First-principles data

* LaAuGe (P-6m2, No. 187): LDA (VWN) computed VBM–CBM gap 0.00 eV